First-principles data

Task: estimate the LDA result for substitutional As on the Ge site (As_Ge) in L12 Ni3Ge (25% As-doped) (remark: doubtful: the average over energy may be far from the value at the Fermi level itself, and can even change the other way).
Answer: electronic density of states near the Fermi level (within about 0.4 eV) 0.567 states/eV per atom

Q: What does r²SCAN give for the neutral Co self-interstitial (Co_i) in SrCoSeO6 (P312, no. 149) (27-site supercell)?
A: The electronic density of states near the Fermi level (within about 0.4 eV) is 0.000 states/eV per atom, the total magnetization of the cell is 0.000 μ_B and the largest local spin magnetic moment μ_spin is 0.000 μ_B.

Task: estimate the r2SCAN+D3(BJ)-ATM result for a neutral H interstitial defect (H_i) in Nb2MoGa2 (P4/mbm, no. 127) (30-site supercell).
Answer: electronic density of states near the Fermi level (within about 0.4 eV) 0.412 states/eV per atom

Q: What does r2SCAN+rVV10 give for substitutional Ag on the Ni site (Ag_Ni) (next to 10 Cu and 2 Ni) in Ni5Cu7 (C2/m, no. 12) (substitution level 1/15)?
A: The electronic density of states near the Fermi level (within about 0.4 eV) is 1.012 states/eV per atom.